Calculated properties

F-Si(100) surface (2×1, 1 F on each dimer atom), etch step (*Si)2(*SiF)SiF → the surface without it + SiF2(g) (SiF2 leaving, with its neighbour's F; doped with P; P in place of a subsurface Si, two bonds from the site), simulation box with 1.18 nm² in-plane area by HSE06-D3(BJ)//r2SCAN+rVV10 (remark: r2SCAN+rVV10 missed its lab check on desorption; a state is metallic, and so sensitive to the k-mesh; for the first to leave a perfect terrace; for very heavy doping, and the dopant's effect is uncertain by about 0.1 eV; its electronic state is in doubt) => rxn energy (to sep. products) 4.30 eV
bare β-Ga2O3(010), B atom (in B2H5; bonded to 3 H and B, and to O of the surface) of reacted B2H6 (split into B2H5 (on O) and H (on Ga)), coverage 0.73 per nm² by HSE06 ΔSCF on r2SCAN+rVV10 geometries (remark: its lab check passed, but had no case like this; the surface is metastable, as it has a lower form; other products may be lower) => B 1s core ionization energy (relative to the vacuum level of the surface with no adsorbate, calibrated using one experimental peak) 197.31 eV
Al_1 on Pd(100) by transition-state theory on PBEsol (remark: the same calculation in r2SCAN+rVV10 missed its lab check on barriers; the prefactor is assumed, and may be tenfold off) => atomic exchange rate per path, adatom with surface atom, at 25 °C 180 s⁻¹, atomic exchange rate per path, adatom with surface atom, at 100 °C 25000 s⁻¹, atomic exchange rate per path, adatom with surface atom, at 250 °C 6.9e+06 s⁻¹, atomic exchange rate per path, adatom with surface atom, at 400 °C 1.6e+08 s⁻¹
amorphous In-Zn mixed oxide with a molar In-to-Zn ratio of 1:5, Zn atom (bonded to 4 O; 2.91 Å from the defect) at an O vacancy holding two H (charge 0; as two H on metals; the missing O was bonded to 2 In and 2 Zn; nearest metals Zn at 2.1 Å, Zn at 2.1 Å, In at 2.2 Å, In at 2.8 Å and Zn at 3.2 Å) by r²SCAN (remark: not checked against measurements; a learned potential made the glass; with the core hole its sign may differ) => initial-state Zn 1s binding energy relative to the average for zinc in the defect-free film 0.06 eV, initial-state zinc 1s core-electron binding energy minus that of the same atom without the defect 0.09 eV
gaseous Bi(SiH3)2, name: bis(silyl)bismuth by binary-encounter-Bethe (BEB) theory on G0W0 levels//ωB97X-D3(BJ) (remark: not checked against measurements) => electron energy at which the ionization cross section peaks 52 eV
Si44O66 model of amorphous SiOₓ with x = 1.5, one triplet O2 molecule, at one cell's bottleneck, in a ring of 7 Si and 7 O atoms, centred 2.32 Å from the nearest atom of the undisturbed glass, closest contact O to O 2.50 Å by rev-vdW-DF2 on r2SCAN+rVV10 geometries (remark: not checked against measurements; the glass is a bond-switching model; the search can miss sites where the gas takes an electron or reacts) => energy barrier for permeation from the gas phase to the highest saddle point on the most favourable path through the glass 0.71 eV, migration barrier from the lowest-energy site to the highest saddle point on the most favorable path through the glass 0.94 eV
monoclinic ZrO2 (space group P21/c), Ge on Zr's site next to Y on Zr's site, charge 0, spin 1/2, about C1 symmetry, nucleus: Ge with 6 O at 1.86 to 2.02 Å, part of the defect, 2.87 Å from the atom with the most spin by DD-PBE0 on HSE06 geometries (remark: a lower, rearranged state exists) => ⁷³Ge quadrupolar coupling constant -4.34 MHz, N↑ − N↓ in the atom's Voronoi cell -0.005 electrons
Ni3Al (space group Pm-3m), P trapped at a vacancy of Al, P next to 12 Ni by r2SCAN+rVV10 on rescaled r2SCAN geometries (remark: not checked against measurements; run without spin, though r2SCAN would give the crystal moments) => vacancy trapping energy of interstitial phosphorus neglecting zero-point energy (positive when trapping is favorable) 3.97 eV, trapping energy of interstitial phosphorus at the vacancy (positive if trapping is favourable, including r2SCAN zero-point energy) 4.03 eV
wurtzite AlN (space group P63mc), complex formed by a Ca-for-Al substitution and a Ca-for-Al substitution (CaAl–CaAl), charge +1, spin 3/2, about C1 symmetry, nucleus: Ca with 5 N at 2.17 to 2.89 Å, part of the defect, 2.22 Å from the atom with the most spin by r2SCAN on HSE06 geometries (remark: the ground state is unsure) => ⁴³Ca quadrupolar coupling constant CQ -2.68 MHz, N↑ − N↓ in the atom's Voronoi cell 0.082 electrons
reaction Rh(MeCp)(chd)(g) + 12 H2O(g) → Rh(s) + C6H6(g) + 6 CO2(g) + 33/2 H2(g), chd: 1,3-cyclohexadiene by CCSD(T) with measured sublimation enthalpies => reaction enthalpy ΔH at T = 298 K 4.78 eV
Si dangling bond with mixed Ge/O/Si backbonding near the interface of a HfO2/SiO2 stack on Si0.5Ge0.5(001) pseudomorphic to Si, 0.4 Å into the Si0.5Ge0.5 from interface 4, the lower (001) face of Si0.5Ge0.5 against SiO2, total charge 0, reaction: Si• + H2O → Si-OH + H by RPBE (remark: one path at one site in one model; the released atom ends up bonded, not free; not checked against measurements) => ΔEIS vs. DB⁰ + H2O(g) -0.72 eV, energy of the final state with respect to the neutral dangling bond plus free H2O -0.83 eV
interstitial H in non-crystalline InGaZnO4, 168-atom supercell, sample 6 by HISS + transition-state theory with r2SCAN prefactors (remark: a learned potential made the glass; the activation energy is too high, to judge by measurements) => lg(D0 / cm² s⁻¹), charge state +1, Arrhenius fit over 100–400 °C -1.3
WC (space group P-6m2), Sc on W's site, rich limits set by the pure elements or spontaneous vacancies, ignoring other compounds by optB86b-vdW on r2SCAN geometries (remark: not checked against measurements; may not be converged with the cell's size) => solution energy of Sc under W-rich conditions, relative to bulk Sc 1.58 eV, solution energy of Sc under C-rich conditions, relative to bulk Sc 1.09 eV
zinc-blende InP, complex formed by a Mg-for-In substitution and a P-on-In antisite (MgIn–PIn), charge 0, spin 1/2, about C1 symmetry, nucleus: P with 1 P at 2.27 Å and 3 In at 2.61 to 2.65 Å, 4.05 Å from the atom with the most spin by DD-PBE0 on HSE06 geometries => N↑ − N↓ in the atom's Voronoi cell 0.077 electrons
amorphous In-Ga-Zn oxide (In:Ga:Zn = 2:1:1), O atom (neighbours Ga at 1.85 Å (which has 4 O), Ga at 1.95 Å (4 O), In at 2.19 Å (6 O), Zn at 2.29 Å (4 O)), defect-free, quenched sample 8, 1 eV broadening, energy scale calibrated to ZnO's measured peak by LAK with a full core hole on r2SCAN geometries (remark: such values missed their lab check; a learned potential made the glass) => O K-edge absorption threshold (taken at a cross-section of 0.25 Mb) 532.57 eV, O K-edge XAS centroid (528–548 eV) 538.62 eV, photon energy of the 1st of 2 absorption maxima at the oxygen K edge 534.2 eV, O K-edge absorption peak energy (2nd of 2 peaks) 540.0 eV
amorphous-phase Ti30Si45N25, rapidly cooled from the liquid state by GGA-PBEsol (remark: a learned potential made the glass) => DOS at the Fermi level 0.45 states/(eV atom)
ScAl (space group Pm-3m), Ga-for-Sc substitution (GaSc), rich limits from the elemental reference phases or the onset of spontaneous vacancy formation, neglecting secondary compound phases by PBEsol on r2SCAN geometries (remark: not checked against measurements) => solution energy of Ga under Sc-rich conditions, relative to bulk Ga 1.05 eV, solution energy of Ga under Al-rich conditions, relative to bulk Ga 0.11 eV
[Co(C5H7NO4)(H2O)3]⁰(aq), octahedral, quartet, ligand bound by 1 amine N and 2 carboxyl O; ligand, in any protonation state: L-glutamate by B3LYP-D4/C-PCM with 12 explicit outer waters => Co–O(ligand carboxyl) bond distance (mean) 2.115 Å, mean cobalt–amine nitrogen bond length 2.142 Å, average Co–Ow bond distance 2.151 Å, nHB donated to outer-shell waters 7, number of H-bonds accepted by the solute from the outer waters 8
aqueous conversion of [Pb(C2H5O7P2)(H2O)3]⁻ (square pyramidal, singlet, ligand bound by 2 phosphoryl O, protonated at alcohol O and phosphoryl O) to [Pb(C2H5O7P2)(H2O)3]⁻ (pentagonal pyramidal, singlet, ligand bound by 3 phosphoryl O, protonated at alcohol O and phosphoryl O), ligand, in any protonation state: 1-hydroxyethane-1,1-diphosphonate by ωB97M-V/SMD//B3LYP-D4 with 12 explicit outer waters and a learned potential's vibrations (remark: not checked against measurements; unsure by about 10 kJ/mol) => ΔG⦵ at 25 °C 25.0 kJ/mol
HfS2 (space group P-3m1), 1T, (0001)[-1100] shear, other stresses relaxed by r2SCAN+rVV10 (remark: the indices depend on the axes' setting, which may be turned 180° about c from the usual one) => stored elastic energy under 17.5% shear deformation 16.2 meV/atom
amorphous In-Ga-Zn-O (In:Ga:Zn = 2:1:3), Zn atom (neighbours O at 1.98, 1.99 and 2.00 Å; H at 1.61 Å; nearest metal Zn at 2.71 Å; 1.61 Å from the defect) at interstitial H (charge -1; as H on metal; nearest metals Zn at 1.6 Å, In at 1.9 Å, In at 3.1 Å, In at 3.3 Å and Zn at 3.5 Å) by r2SCAN ΔSCF (remark: not checked against measurements; a learned potential made the glass; usually not the lowest form at this charge; without the cell's charged background, about 0.2 eV higher per unit of positive charge) => Zn 2p chemical shift in binding energy, referenced to the average of all Zn sites in the defect-free film 0.16 eV
HfSiO4 (space group I41/amd), Fe-for-Hf substitution (FeHf), charge +1, spin 7/2, about C1 symmetry, nucleus: O with 1 Si at 1.61 Å and 1 Hf at 2.20 Å, 2.43 Å from the atom with the most spin by HSE => a_iso(¹⁷O) -12.0 MHz, anisotropic ¹⁷O hyperfine coupling constant b (A∥ = a + 2b) -7.40 MHz, ¹⁷O quadrupolar coupling constant CQ 4.91 MHz, EFG asymmetry parameter η 0.70, N↑ − N↓ in the atom's Voronoi cell 0.373 electrons, integrated s spin density inside the atomic PAW sphere 0.013 electrons
Zr(NEtMe)4 adsorbed on chlorinated rutile TiO2(110), with 2.6 terminal Cl and 2.6 bridging Cl per nm², not dissociated, surface concentration 0.44E14 cm-2 by r2SCAN+rVV10 (remark: not checked against measurements; the gap nearly closes, so it's sensitive to the cell and method; depends on the slab's thickness) => Ead (negative values indicate attraction to the surface) -1.74 eV
La2Si2O7 in the amorphous state, reaction Si-O + H2 → Si-H + H-O of one molecule with one Si-O bond, min. found across such bonds by r2SCAN on r2SCAN+rVV10 geometries (remark: barely checked against measurements; a learned potential made the glass; probably about 0.2 eV too low, to judge by coupled cluster on molecules; the search is unsure in glasses with a metal; the attacked bond doesn't fully break) => TS energy (relative to the isolated molecule and bare glass) 1.34 eV